formula & symmetry & theory & remark & total magnetic moment per atom [μ_B/atom] \\
\hline
Al₂B₅ & No. 164 & r²SCAN & - & 0.00 \\
SrCa₂In₂N₄ & No. 164 & r²SCAN & - & 0.00 \\
Bi₃NbO₅ & No. 31 & r2SCAN+rVV10 & - & 0.00 \\
SbI₂Cl₇ & No. 2 & optB86b-vdW & - & 0.00 \\
Ti2TaS5 & P63/mmc & r2SCAN+rVV10 & the magnetic order is undecided & 0.20 \\
NiCoSnS₄ & No. 91 & r2SCAN+rVV10 & - & 0.14 \\
Au2Se & Pn-3m & r2SCAN+rVV10 & - & 0.00 \\
NaVWI6 & P42/m & r2SCAN+U+rVV10 & - & 0.00 \\
SnMoO5 & I-4m2 & r2SCAN+rVV10 & - & 0.00 \\
Ni₂InSb₃ & No. 20 & r2SCAN+rVV10 & - & 0.00 \\
MgAl2O4 & P21/m & r²SCAN & - & 0.00 \\
Ca₄NiO₅ & No. 44 & r2SCAN+U & - & 0.00 \\